DFT results

GGA-PBE predicts that Hf2TiN3 (Immm) (+0.8% biaxial strain in the (001) plane) has a distance from Hf to its farthest first-shell neighbor of 2.255 angstrom and an out-of-plane strain normal to (001) of -0.547 %.
GGA-PBE predicts that the hafnium tungsten oxide HfWO5 (Pmn2_1, no. 31) (biaxially strained by +2% in the (010) plane) has a distance from Hf to its farthest first-shell neighbor of 2.244 angstrom and an out-of-plane strain normal to (010) of -1.040 %.
r2SCAN meta-GGA predicts that the barium hafnium titanium oxide Ba3HfTi2O9 (Pmm2, no. 25) (biaxially strained by +1.6% in the (001) plane) has a distance from Hf to its farthest first-shell neighbor of 2.141 angstrom and an out-of-plane strain normal to (001) of -1.250 %.
GGA-PBEsol gives HZO (Pc, no. 7) (biaxially strained by -3% in the (001) plane) a distance from Hf to its farthest first-shell neighbor of 2.169 angstrom and an out-of-plane strain normal to (001) of 2.163 %.